DFT results

## CuVS2 (P-3m1)
AM05 results
remark: not the ground state; doubtful
V/N: 13.9 Å³/atom

## CsK3Cl4 (Pm-3m), +0.8% (001) biaxial strain
DFT-HSE06 results
theoretical direct gap Eg,dir: 5.756 eV

## FeAs (iron monoarsenide) (P63/mmc), hexagonal wurtzite as starting point
AM05 results
remark: not the ground state; doubtful: it includes the strain energy of another functional's geometry
formation enthalpy: 0.38 eV/atom
experiment: FeAs (westerveldite, Pnma): formation enthalpy -43.51 kJ/mol (298.15 K)

## Mg2SSe (R-3m), +1.2% (11-20) biaxial strain
PBEsol+D3(BJ) results
harmonic average of the effective mass of holes over crystal directions: 0.391 m_e
E(ε) − E(0): 2.606 meV per atom
average in-plane stress (tensile positive): 1.850 GPa

## C15 TaV2 (Fd-3m), -4.5% biaxial strain in the (001) plane
DFT-PBE results
near-Fermi-level density of states (DOS, window half-width ≈ 0.2 eV): 1.039 states/eV per atom

## KRbCo2O3 (R-3m)
CHGNet 0.3.0 (machine-learned potential) results
remark: not the ground state
bulk modulus B: 22 GPa

## CuNi4GaSe8 (F-43m)
MACE-MPA-0 (machine-learned potential) results
arithmetic mean of the Voigt and Reuss shear moduli: 26.95 GPa
isotropic Young's modulus in the Voigt–Reuss–Hill (VRH) scheme: 71.96 GPa
elastic stiffness coefficient c11: 98.08 GPa
elastic stiffness coefficient c12: 60.22 GPa
elastic stiffness coefficient c44: 34.14 GPa
ν_VRH: 0.335

## rock salt zirconium(III) nitride (Fm-3m)
LAK results
near-Fermi-level density of states (DOS, window half-width ≈ 0.2 eV): 0.335 states/eV per atom
mean carrier speed at the Fermi energy: 10.23 10⁵ m/s

## In2MnFeO6 (P-6m2)
DFT (LDA) results
remark: doubtful
near-Fermi-level density of states (DOS, window half-width ≈ 0.2 eV): 0.099 states/eV per atom
spin polarization ratio near the Fermi energy: -37.82 %

## In2GaAl3N6 (Cm), -3.6% (001) biaxial strain
PBE+D4 results
remark: doubtful
harmonic average of the effective mass of holes over crystal directions: 1.043 m_e

## CSi9 (I-4m2)
DFT-PBE results
elastic stiffness coefficient c44: 79.67 GPa

## HgZnTe2 (R3m)
AM05 results
V/N: 32.0 Å³/atom